Simulation summary

- K2CdSn (Cmcm): r2SCAN average vibrational frequency of the potassium atoms 87 cm^-1, average vibrational frequency of the cadmium atoms 78 cm^-1, average vibrational frequency of the tin atoms 86 cm^-1
- Ba5Y8Mn4O21 (#87): r2SCAN+U average vibrational frequency of the barium atoms 98 cm^-1, average vibrational frequency of the yttrium atoms 195 cm^-1, average vibrational frequency of the manganese atoms 226 cm^-1, average vibrational frequency of the oxygen atoms 357 cm^-1
- MgPTe3 (#12): r2SCAN+rVV10 average vibrational frequency of the magnesium atoms 197 cm^-1, average vibrational frequency of the phosphorus atoms 331 cm^-1, average vibrational frequency of the tellurium atoms 93 cm^-1
- YAuGe (#186): r2SCAN average vibrational frequency of the yttrium atoms 134 cm^-1, average vibrational frequency of the gold atoms 78 cm^-1, average vibrational frequency of the germanium atoms 162 cm^-1